DFT results

Crystal	Case	Theory	Distance from the N atom to its nearest neighbour, C (charge 0) [Å]	Distance from the N atom to its nearest neighbour, C (charge -1) [Å]
4H-SiC	nitrogen at an interstitial site	r²SCAN	1.38	1.43